According to r2SCAN+rVV10, Ba<sub>3</sub>Ge<sub>2</sub>Bi<sub>3</sub>(OH)<sub>3</sub> in C2/m has a volume of 23.8 Å³ per atom.
At the r2SCAN+rVV10 level, BiSb3S6 in P21/m shows a volume of 24.8 Å³ per atom.
According to HSE, Pd<sub>6</sub>AsS in P2<sub>1</sub>/m has a volume of 15.3 Å³ per atom.
According to r2SCAN+U, NiCoSiO4 in Imma has a volume of 9.5 Å³ per atom.